Zn2AlCr3Se8 (#166); r²SCAN; mean spins with what they induce (Cr) 3 μB
Ba3NiGe2O8 (#164); r²SCAN+U; mean spins with what they induce (Ni) 2 μB
CrTeBr (#156); r²SCAN+rVV10; mean spins with what they induce (Cr) 3 μB
CsKCoBr4 (#11); r²SCAN+U+rVV10; mean spins with what they induce (Co) 3 μB